Calculations on In3AlPAs3 (P3m1, #156) with DFT (LDA) yield a V/N of 26 A^3/atom.

With SevenNet-l3i5 (machine-learned potential), we obtain for KRbCdFCl3 (Imm2) a largest normal-mode wavenumber at the simulation cell's Brillouin-zone center of 342.0 1/cm.